Ti3Co2Ni2Zn intermetallic (Cm) | MACE-MPA-0 (machine-learned potential) | energy of mixing from Ti3Co4Zn and Ti3Ni4Zn in the R-3m structure: 1.389 meV/atom